Al4RhNi (I422)
functional: PET-OMat-S (machine-learned potential)
GH: 45.10 GPa
modulus of elasticity (Hill average): 116.1 GPa
elastic stiffness c11: 131.6 GPa
elastic stiffness c12: 101.8 GPa
elastic stiffness c13: 36.52 GPa
elastic stiffness c33: 204.3 GPa

MoTa3Nb2C3 (P3m1)
functional: PET-OMat-S (machine-learned potential)
GH: 103.6 GPa
modulus of elasticity (Hill average): 270.6 GPa
elastic stiffness c11: 414.7 GPa
elastic stiffness c12: 126.6 GPa
elastic stiffness c13: 144.3 GPa
elastic stiffness c33: 425.1 GPa

MgCdS2 (I-42d)
functional: PET-OMAD-S (machine-learned potential)
GH: 16.61 GPa
modulus of elasticity (Hill average): 45.48 GPa
elastic stiffness c11: 69.99 GPa
elastic stiffness c12: 51.64 GPa
elastic stiffness c13: 51.90 GPa
elastic stiffness c33: 71.36 GPa

In2SSe2 (Cm)
functional: DFT (PBEsol)
GH: 12.41 GPa
modulus of elasticity (Hill average): 31.77 GPa
Hill-averaged Poisson ratio: 0.280
vL (polycrystal): 2.835 km/s
transverse sound velocity vt of the polycrystalline aggregate: 1.568 km/s
θD from the mean sound velocity: 172.1 K

PtCuGa4 (P4/mmm)
functional: PET-OMat-S (machine-learned potential)
GH: 23.84 GPa
modulus of elasticity (Hill average): 65.32 GPa
elastic stiffness c11: 118.5 GPa
elastic stiffness c12: 58.89 GPa
elastic stiffness c13: 72.09 GPa
elastic stiffness c33: 111.5 GPa

cadmium pyroantimonate (C2/m)
functional: Hartree-Fock
GH: 31.17 GPa
modulus of elasticity (Hill average): 84.62 GPa
Hill-averaged Poisson ratio: 0.357
vL (polycrystal): 5.027 km/s
transverse sound velocity vt of the polycrystalline aggregate: 2.369 km/s

CrB-type HfAl (Cmcm)
functional: PET-OMAD-S (machine-learned potential)
GH: 82.46 GPa
modulus of elasticity (Hill average): 198.7 GPa
Hill-averaged Poisson ratio: 0.205
vL (polycrystal): 4.914 km/s
transverse sound velocity vt of the polycrystalline aggregate: 2.994 km/s
θD from the mean sound velocity: 372.0 K

SnGe7Si4 (P3m1)
functional: PET-MAD-S 1.6 (machine-learned potential)
GH: 41.40 GPa
modulus of elasticity (Hill average): 103.3 GPa
elastic stiffness c11: 126.0 GPa
elastic stiffness c12: 44.97 GPa
elastic stiffness c13: 29.42 GPa
elastic stiffness c33: 156.5 GPa

CsIrO2 (P-3m1)
functional: SevenNet-l3i5 (machine-learned potential)
GH: 44.07 GPa
modulus of elasticity (Hill average): 120.4 GPa
elastic stiffness c11: 298.2 GPa
elastic stiffness c12: 143.7 GPa
elastic stiffness c13: 61.98 GPa
elastic stiffness c33: 245.4 GPa

Ag2CdPbS4 (I-42m)
functional: DFT (PBEsol)
GH: 13.90 GPa
modulus of elasticity (Hill average): 38.67 GPa
elastic stiffness c11: 68.67 GPa
elastic stiffness c12: 54.36 GPa
elastic stiffness c13: 54.31 GPa
elastic stiffness c33: 69.61 GPa

BaSrGa4O8 (F-43m)
functional: SevenNet-l3i5 (machine-learned potential)
GH: 14.50 GPa
modulus of elasticity (Hill average): 41.92 GPa
highest Γ-point phonon frequency of the simulation cell: 672.2 cm^-1
Hill-averaged Poisson ratio: 0.446

YCuP2 (I-4m2)
functional: SevenNet-0 (machine-learned potential)
GH: 41.91 GPa
modulus of elasticity (Hill average): 110.5 GPa
elastic stiffness c11: 171.2 GPa
elastic stiffness c12: 72.77 GPa
elastic stiffness c13: 69.77 GPa
elastic stiffness c33: 150.1 GPa

Sn3SiGe (R3m)
functional: GFN1-xTB (tight binding)
GH: 19.66 GPa
modulus of elasticity (Hill average): 53.51 GPa
elastic stiffness c11: 95.75 GPa
elastic stiffness c12: 51.85 GPa
elastic stiffness c13: 46.52 GPa
elastic stiffness c33: 97.02 GPa

H4NF-I
functional: DFT (PBEsol)
GH: 6.01 GPa
modulus of elasticity (Hill average): 17.03 GPa
elastic stiffness c11: 43.03 GPa
elastic stiffness c12: 31.22 GPa
elastic stiffness c13: 28.55 GPa

HfZr3Sb2 (P1)
functional: MACE-MPA-0 (machine-learned potential)
GH: 41.71 GPa
modulus of elasticity (Hill average): 111.7 GPa
highest Γ-point phonon frequency of the simulation cell: 220.4 cm^-1
E_mix (ref. Zr2Sb and Hf2Sb, both I4/mmm): 1.896 meV/atom
Hill-averaged Poisson ratio: 0.339
vL (polycrystal): 4.463 km/s

chalcopyrite BeGeN2
functional: PET-MAD-S 1.6 (machine-learned potential)
GH: 153.4 GPa
modulus of elasticity (Hill average): 367.2 GPa
elastic stiffness c11: 323.0 GPa
elastic stiffness c12: 136.4 GPa
elastic stiffness c13: 137.5 GPa
elastic stiffness c33: 352.3 GPa

Cd3Zn3S5Se (P3m1)
functional: PET-OMAD-S (machine-learned potential)
GH: 22.34 GPa
modulus of elasticity (Hill average): 60.08 GPa
elastic stiffness c11: 92.76 GPa
elastic stiffness c12: 50.40 GPa
elastic stiffness c13: 44.05 GPa
elastic stiffness c33: 118.0 GPa

MnBiSbO6 (P312)
functional: DFT (PBEsol)
remark: doubtful
GH: 69.13 GPa
modulus of elasticity (Hill average): 182.3 GPa
highest Γ-point phonon frequency of the simulation cell: 508.3 cm^-1
Hill-averaged Poisson ratio: 0.318
vL (polycrystal): 5.880 km/s
transverse sound velocity vt of the polycrystalline aggregate: 3.035 km/s

HfNi2As2 (P-3m1)
functional: PET-OMat-S (machine-learned potential)
GH: 17.41 GPa
modulus of elasticity (Hill average): 50.11 GPa
elastic stiffness c11: 218.6 GPa
elastic stiffness c12: 112.5 GPa
elastic stiffness c13: 97.71 GPa
elastic stiffness c33: 194.3 GPa

CdInGaSiO6 (R3)
functional: MACE-MPA-0 (machine-learned potential)
GH: 68.29 GPa
modulus of elasticity (Hill average): 180.7 GPa
elastic stiffness c11: 303.2 GPa
elastic stiffness c12: 146.2 GPa
elastic stiffness c13: 92.68 GPa
elastic stiffness c33: 274.5 GPa

MgGaAlSeSTe2 (P1)
functional: SevenNet-0 (machine-learned potential)
GH: 13.12 GPa
modulus of elasticity (Hill average): 33.91 GPa
highest Γ-point phonon frequency of the simulation cell: 379.5 cm^-1
E_mix (ref. MgGaAlSe2Te2 and MgGaAlS2Te2, both P1): 0.114 meV/atom
Hill-averaged Poisson ratio: 0.292
vL (polycrystal): 3.318 km/s

Ca6InGaO2 (Fm-3m)
functional: MACE-MPA-0 (machine-learned potential)
GH: 30.43 GPa
modulus of elasticity (Hill average): 76.64 GPa
highest Γ-point phonon frequency of the simulation cell: 298.9 cm^-1
Hill-averaged Poisson ratio: 0.259
vL (polycrystal): 5.327 km/s
transverse sound velocity vt of the polycrystalline aggregate: 3.036 km/s

TiGaSb (P4/nmm)
functional: PET-OMat-S (machine-learned potential)
GH: 39.90 GPa
modulus of elasticity (Hill average): 103.6 GPa
elastic stiffness c11: 111.5 GPa
elastic stiffness c12: 77.49 GPa
elastic stiffness c13: 62.54 GPa
elastic stiffness c33: 143.5 GPa

InAl2AsPSb (C2)
functional: PET-MAD-S 1.6 (machine-learned potential)
GH: 31.22 GPa
modulus of elasticity (Hill average): 80.03 GPa
highest Γ-point phonon frequency of the simulation cell: 386.5 cm^-1
E_mix (ref. InAl2P2Sb and InAl2As2Sb, both Imm2): 0.081 meV/atom
Hill-averaged Poisson ratio: 0.282
empirically estimated Vickers hardness: 4.714 GPa